Simulation summary

crystal  symmetry  method  remark  average electron effective mass [m₀]
RbIrS2  R-3m  WC  -  0.36
Al2NP  Pmn2_1  DFT-r2SCAN  doubtful  0.36